Q: What does r2SCAN+rVV10 give for the silver indium gallium selenide Ag2InGaSe4 (I-4)?
A: The VB1–VB2 splitting is 0.12 eV.

Task: estimate the DFT-r2SCAN result for the rubidium potassium iridium fluoride Rb2KIrF6 (C2/m).
Answer: 4p orbital population per Rb atom (occupied states) 6.0, centroid of the occupied Rb 4p PDOS (E_VBM = 0) -10.55 eV, 3p orbital population per K atom (occupied states) 6.0, centroid of the occupied K 3p PDOS (E_VBM = 0) -12.79 eV, 5d orbital population per Ir atom (occupied states) 7.0 and centroid of the occupied Ir 5d PDOS (E_VBM = 0) -1.76 eV

Task: estimate the DFT-r2SCAN result for the V-Ni-Pt compound VNiPt2 (Pmmn).
Answer: magnitude of C_Q(Ni) 10.2 MHz and highest nuclear quadrupole resonance frequency of nickel 5.44 MHz

Task: estimate the DFT-r2SCAN result for Sr2Zn4Sn3Bi (P-4m2).
Answer: ε_2 at 0.5 eV excluding the intraband (Drude) term 30, ε_2 at 0.75 eV excluding the intraband (Drude) term 21, ε_2 at 1 eV excluding the intraband (Drude) term 16, ε_2 at 1.25 eV excluding the intraband (Drude) term 11, ε_2 at 1.5 eV excluding the intraband (Drude) term 13 and ε_2 at 2 eV excluding the intraband (Drude) term 29

Q: What does r2SCAN+rVV10 shifted to the HSE06 gap give for the strontium calcium sulfide Sr3CaS4 (Cmmm)?
A: The E_onset (direct absorption, α = 1/μm) is 3.93 eV, the computed onset–gap separation (E_onset − E_gap) is 0.52 eV, the E_onset (direct absorption, α = 10/μm) is 4.11 eV, the direct-transition absorption coefficient α(589 nm) is 0.00 per μm and the ideal solar cell efficiency for a 0.5 μm thick absorber with direct absorption only is 0.1 %.

Task: estimate the r2SCAN+rVV10 result for the lanthanum bismuth arsenide La6BiAs5 (C2/m).
Answer: average Bader volume of La 23.4 Å3, average Bader volume of Bi 43.2 Å3 and average Bader volume of As 36.6 Å3

Q: What does r2SCAN+U give for the strontium chromium vanadium oxide Sr3CrV2O9 (P-3m1)?
A: The reflectance dip wavelength is 480 nm and the reflectance at the dip is 19 %.

Task: estimate the r2SCAN+U result for the sodium vanadium oxide NaVO2 (C2/m).
Answer: pressure coefficient of the band gap dE_g/dP -6.1 meV/GPa, computed derivative of the band gap with respect to ln V 0.76 eV, computed volume deformation potential of the minimum direct band gap 0.81 eV, logarithmic derivative of the magnetic moment with respect to volume 0.26 and K 125 GPa

Q: What does DFT-r2SCAN give for the Mg-In-Sn compound Mg3InSn2 (Cmmm)?
A: The DOS at E_F with SOC is 0.39 per eV per atom.

Q: What does DFT-r2SCAN give for the Er-Pt-In compound ErPt4In (F-43m)?
A: The bare plasma frequency ω_pl is 3.79 eV, the root-mean-square Fermi velocity is 4.09 ×10⁵ m/s and the bulk resistivity × electron mean free path is 14.5 ×10⁻¹⁶ Ω m².

Q: What does DFT-r2SCAN give for the Tb-Ni-Ga compound TbNiGa (Pnma)?
A: The ε_2 at 0.5 eV excluding the intraband (Drude) term is 83, the ε_2 at 0.75 eV excluding the intraband (Drude) term is 62, the ε_2 at 1 eV excluding the intraband (Drude) term is 42, the ε_2 at 1.25 eV excluding the intraband (Drude) term is 23, the ε_2 at 1.5 eV excluding the intraband (Drude) term is 19 and the ε_2 at 2 eV excluding the intraband (Drude) term is 19.

Task: estimate the DFT-r2SCAN result for the Zr-W-Zn compound Zr4WZn3 (P4/mmm).
Answer: C11 179 GPa, C12 102 GPa, C13 96.3 GPa, C33 147 GPa, C44 64.5 GPa and C66 69.9 GPa

Q: What does r2SCAN+rVV10 give for the magnesium indium tin selenide MgIn4SnSe8 (R3m)?
A: The formation energy per atom is -0.7 eV atom⁻¹.

Task: estimate the DFT-r2SCAN result for YMnAlS4 (Imma).
Answer: bulk modulus 80 GPa

Q: What does r2SCAN shifted to the HSE06 gap give for orthorhombic lanthanum indium oxide?
A: The real part of the refractive index for E ∥ a at 589 nm is 2.10, the n_b(589 nm) is 2.07 and the index of refraction along c at a wavelength of 589 nm is 2.10.

Q: What does DFT-r2SCAN give for Ca2C2H (C2/c)?
A: The volume per atom is 17 Å3/atom.

Q: What does DFT-r2SCAN give for the strontium ruthenium boride SrRu2B2 (I4/mmm)?
A: The reflectance (λ = 450 nm) is 34 %, the reflectance (λ = 550 nm) is 37 %, the reflectance (λ = 633 nm) is 35 % and the reflectance (λ = 650 nm) is 35 %.

Q: What does DFT-HSE06 give for the sodium manganese iodide NaMn3I8 (R-3m)?
A: The computed bandgap is 0.0 eV.

Q: What does DFT-HSE06 give for C7H8O3 (P-1)?
A: The computed direct gap E_g^dir is 4.18 eV and the computed band gap including spin-orbit coupling is 4.16 eV.

Task: estimate the DFT-r2SCAN result for the Ba-Pt-Zn-Sn compound Ba2Pt3ZnSn4 (P-4m2).
Answer: bare Drude plasma energy 4.48 eV, lowest of the three principal unscreened plasma energies 3.46 eV, energy of the lowest-lying plasmon 11.66 eV, plasmonic FOM (−Re ε/Im ε) at 633 nm 0.47, solar absorptivity of the opaque material 40 % and light transmittance τ_v of a 10 nm layer 34 %

Q: What does DFT-r2SCAN give for HfTi2B6 (P6/mmm)?
A: The formation energy per atom is -1.1 eV atom⁻¹.

Q: What does DFT-r2SCAN give for the scandium hafnium arsenide Sc4HfAs5 (Immm)?
A: The interband ε_2 averaged over 800–2500 nm is 8.6.

Q: What does DFT-r2SCAN give for the Sr-Ca-Pd-Pt compound SrCa2Pd7Pt2 (R-3m)?
A: The reflectance (λ = 450 nm) is 54 %, the reflectance (λ = 550 nm) is 59 %, the reflectance (λ = 633 nm) is 61 % and the reflectance (λ = 650 nm) is 61 %.

Task: estimate the DFT-r2SCAN result for Mg3Au2Zn4 (C2/m).
Answer: optical dielectric constant (real part, 633 nm) -17 and imaginary part of the relative permittivity at 633 nm 16

Task: estimate the DFT-r2SCAN result for TaMnP (P-62m).
Answer: magnitude of C_Q(Mn) 8.75 MHz and highest nuclear quadrupole resonance frequency of manganese 2.43 MHz

Q: What does DFT-r2SCAN give for HfTi3N4 (Cmmm)?
A: The ρλ product along the least favorable axis is 7.62 ×10⁻¹⁶ Ω m².

Task: estimate the DFT-r2SCAN result for the Ba-Sr-Ca compound Ba8Sr2Ca (C2/m).
Answer: volume per atom 62 Å3/atom

Q: What does r2SCAN+rVV10 give for the barium bismuth selenide Ba4BiSe2 (I41/amd)?
A: The Ba magnetic moment is 0.05 μB.

Task: estimate the DFT-r2SCAN result for the actinium magnesium zirconium oxide Ac2MgZrO6 (P21/c).
Answer: V_zz(Mg) -0.102 ×10²¹ V/m², EFG asymmetry (Mg) 0.90, magnitude of C_Q(Mg) 0.489 MHz, highest nuclear quadrupole resonance frequency of magnesium 0.131 MHz, V_zz(Ac) -24.2 ×10²¹ V/m² and EFG asymmetry (Ac) 0.28

Q: What does DFT-r2SCAN give for the Co-Rh-Pt compound CoRh3Pt12 (P4/mmm)?
A: The Co 3d projected DOS at the Fermi level (states/eV per Co atom) is 0.73, the Rh 4d projected DOS at the Fermi level (states/eV per Rh atom) is 1.78 and the Pt 5d projected DOS at the Fermi level (states/eV per Pt atom) is 1.06.

Q: What does DFT-r2SCAN give for the lanthanum palladium copper germanide La2PdCu4Ge3 (P-4m2)?
A: The optical dielectric constant (real part, 633 nm) is -1.3 and the imaginary part of the relative permittivity at 633 nm is 16.

Task: estimate the DFT-r2SCAN result for LiHfF5 (C2/c).
Answer: CBM effective mass 3.40 mₑ